Calculated properties

We ran optB88-vdW on an ultrathin sheet of ordered PbSe$_{0.125}$S$_{0.875}$ (remark: doubtful: the cell and its end members may not have kept one structure) and found that its mixing energy relative to isostructural PbSe and PbS sheets is 2.827 meV per atom.
When an ultrathin sheet of ordered PbSe$_{0.625}$S$_{0.375}$ is calculated with MACE-MPA-0 (machine-learned potential) (remark: doubtful: the cell and its end members may not have kept one structure), the mixing energy relative to isostructural PbSe and PbS sheets is 2.789 meV per atom.
We ran SevenNet-l3i5 (machine-learned potential) on an ultrathin sheet of ordered PbSe$_{0.5}$S$_{0.5}$ (remark: doubtful: the cell and its end members may not have kept one structure) and found that its mixing energy relative to isostructural PbSe and PbS sheets is 7.260 meV per atom.
We ran PET-OMAD-S (machine-learned potential) on an ultrathin sheet of ordered PbSe$_{0.25}$S$_{0.75}$ (remark: doubtful: the cell and its end members may not have kept one structure) and found that its mixing energy relative to isostructural PbSe and PbS sheets is 1.216 meV per atom.